Computed values

With DFT (r2SCAN), we obtain for NaGeP in #186 a formation energy of -0.4 eV atom⁻¹.
Calculations on InNiSn in #216 with DFT (r2SCAN) yield a volume of 20 A^3/atom.
With r2SCAN+rVV10, we obtain for Ca2Au3Ga in #25 (remark: doubtful: it includes the strain energy of another functional's geometry) a formation energy of -0.7 eV atom⁻¹.
Calculations on RbScO2 in #122 with MACE-MPA-0 (machine-learned potential) yield a C44 of 22.24 GPa, a Poisson's ratio νH in the Hill approximation of 0.358, a longitudinal wave velocity of the polycrystalline aggregate of 4.560 km s⁻¹, a transverse sound velocity vt of the polycrystalline aggregate of 2.145 km s⁻¹ and a Debye temperature from elastic constants of 266.1 K.